## Zr3HfC2N2 (Cmmm), 1:1 superlattice
PBEsol results
energy of formation: -1.51 eV per atom

## CuAgTi2 (P4mm)
MACE-MPA-0 (machine-learned potential) results
energy of formation: -0.07 eV per atom

## PdCs2C2 (P-3m1)
LDA results
remark: doubtful: it includes the strain energy of another functional's geometry
energy of formation: 0.07 eV per atom

## GaAlV2Sc2As2 (P2_1), 2:2 superlattice
LDA results
remark: doubtful: it includes the strain energy of another functional's geometry
energy of formation: -0.53 eV per atom

## Ni2PtPdCo2 (P3m1), 1:1 superlattice
LDA results
remark: doubtful: it includes the strain energy of another functional's geometry
energy of formation: 0.08 eV per atom

## GaAlAg2Te4 (P3m1), 1:1 superlattice
PET-MAD-S 1.6 (machine-learned potential) results
energy of formation: -0.29 eV per atom

## Ag3Al3Li2 (Pmmm), 1:1 superlattice
PBEsol results
energy of formation: -0.19 eV per atom

## PtPdSr (Imma), 1:1 superlattice
PBEsol results
remark: doubtful: it includes the strain energy of another functional's geometry
energy of formation: -0.72 eV per atom